First-principles data

[r²SCAN] Ba2ZnTeO6 (R-3m): mean Bader charge (Ba) = 1.62 e, mean Bader charge (Zn) = 1.37 e, mean Bader charge (Te) = 3.39 e, mean Bader charge (O) = -1.34 e
[r²SCAN+rVV10] spinel cadmium indium selenide (Fd-3m): mean Bader charge (Cd) = 0.83 e, mean Bader charge (In) = 1.28 e, mean Bader charge (Se) = -0.85 e
[r²SCAN] Rh2IrGa3 (P4/mmm): mean Bader charge (Rh) = -0.65 e, mean Bader charge (Ir) = -0.91 e, mean Bader charge (Ga) = 0.73 e
[r²SCAN] La2Ni7Al12 (P-6): mean Bader charge (La) = 1.39 e, mean Bader charge (Ni) = -2.63 e, mean Bader charge (Al) = 1.30 e